| Formula | Case | Theory | Transition-state interatomic distance of the F–H bond made in the reaction [Å] | d(Ge–H) at the TS (bond cleaved) [Å] | d(Ge–F) at the TS (bond cleaved) [Å] | Lower bound on the TS imaginary frequency [cm^-1] |
|---|---|---|---|---|---|---|
| otherwise H-covered Si(001)-2×1 | reaction F* + H* → HF(g) (recombinative desorption) at neighbouring atoms of two dimers in one row (Ge-F and Ge-H), 2.36 nm² cell | r²SCAN+rVV10 | 1.17 | 1.90 | 2.04 | 835 |